DFT results

| Formula | System | Method | Remark | Result |
|---|---|---|---|---|
| (0001) surface of fluorinated α-Al$_2$O$_3$, 15.3 bridging fluorine atoms per nm², with a further 4.4 HF per nm² adsorbed | surface unit cell of 1.37 nm² | RPBE//r2SCAN+rVV10 | a rebuilt layer, which a real surface needn't reach | ΔV$_{vac}$ relative to the unmodified surface, referenced to the bulk-like potential in the slab interior -0.31 eV |
| aqueous cleavage of the Si-O bond of Si(CH3)3-OSiH3 (a cluster model of a low-k organosilicate) by water (helped by F⁻) | adduct-free direct pathway, 1 M etchant, 3 added explicit waters | ωB97M-V/SMD//B3LYP-D4 | this method missed its lab check | complexation free energy at 25 °C (reactant complex minus separated reactants) 32.8 kJ mol⁻¹; Gibbs energy of the transition state relative to the separated reactants (Si-O forms, Si-O breaks and H transfer, 25 °C) 114.2 kJ/mol; ΔG$_{PC}$ relative to isolated reactants (T = 25 °C) 35.3 kJ mol⁻¹ |